- Ba2Nb2O7(0 1 0) slab [Cmc21], O termination above BaO: DFT (r2SCAN) tensile surface stress averaged over directions 0.7 N/m
- polar orthorhombic ZrO2, Cl substitutional on O, site 4a at 0.13 0.43 0.36: r2SCAN with HSE06 band edges (remark: further charges may be stable) zero phonon line (hole capture at charge 0) 4.75 eV, relaxation energy (hole capture at charge 0) 0.69 eV, mean phonon energy (hole capture at charge 0) 69 meV, lower bound on the Huang Rhys factor (hole capture at charge 0) 10.0, classical barrier to nonradiative capture (hole capture at charge 0) 5.95 eV, emission peak if radiative (hole capture at charge 0) 4.06 eV
- beta-Fe2O(PO4), (0 0 1)-oriented surface, half a layer of Fe termination above 2 O: DFT (r2SCAN) tensile surface stress averaged over directions -0.4 N/m
- Ru7B3 [P63mc], neutral Ru vacancy, site 6c at 0.46 0.54 0.5, Ru-rich: DFT (r2SCAN) unrelaxed formation energy 1.76 eV, change of net moment 0.0 μB
- BiO2 [C2/c], Bi vacancy, site 4e at 0 0.23 0.25: r2SCAN with HSE06 band edges (remark: further charges may be stable) unpaired electrons (charge +3) 0.00, unpaired electrons (charge +2) 1, unpaired electrons (charge +1) 0.00, unpaired electrons (charge -3) 0.00
- ZrIn2(0 0 1) slab [I41/amd], In termination above Zr: DFT (r2SCAN) outer atoms move out from slab middle (In) 0.13 Å
- SrSeO3 [P21/c], F on O's site, site 4e at 0.1 0.66 0.6, in the growth that favours it most: r2SCAN+rVV10 with HSE06 band edges formation energy with Fermi level at valence band top (charge +1) -0.97 eV, formation energy with Fermi level at valence band top (charge -1) 4.38 eV
- LiBa2GaS4(1 0 -1) slab [P21/m], Li termination above Ba, from the bulk band edges: r2SCAN+rVV10 ionization energy 4.28 eV